DFT results

r²SCAN gives TiTa₅W₂ [I4/mmm, No. 139] a L* value of 74, an a* (CIELAB colour) of 3, a b* coordinate in CIELAB colour space of -1 and a chroma C* of 4.

r²SCAN gives AuCu3-type ScIn₃ [Pm3̄m, No. 221] a L* value of 87, an a* (CIELAB colour) of -1, a b* coordinate in CIELAB colour space of 8 and a chroma C* of 8.